Simulation summary

We ran r2SCAN meta-GGA on Al_Hf in an amorphous HfO₂/amorphous SiO₂ stack between TiN(001) electrodes with 1.7 excess O per nm² (9.3 Å from the electrode's outer plane at interface 1 (with the amorphous HfO2) and 2.9 Å from the boundary between the oxides, in the amorphous HfO2, at a site bonded to 7 O, 8.6×10¹³ per cm²) (remark: one site in one model) and found that its number of Bader electrons that the electrode gains from the defect is -0.49, its Bader charge of the Al atom is 2.59 e and its length of the Al atom's shortest bond, to O is 1.780 Å.
We ran r2SCAN meta-GGA on substitutional Al on the Hf site in the Mo(110)/m-HfO₂(010)/Mo(110) metal–insulator–metal stack (7-fold O-coordinated site in m-HfO₂, 5.5 Å from the electrode's outermost plane at interface 1, 9.4×10¹³ cm⁻²) (remark: one site in one model; another charge is nearly as low) and found that its number of Bader electrons that the electrode gains from the defect is -0.17, its Bader charge of the Al atom is 2.60 e and its length of the Al atom's shortest bond, to O is 1.850 Å.